Al2BiPTe4 (space group No. 10) was studied in DFT (r2SCAN), where its ⟨dNN⟩ (P site, 6-fold coordination) equals 3.068 Å.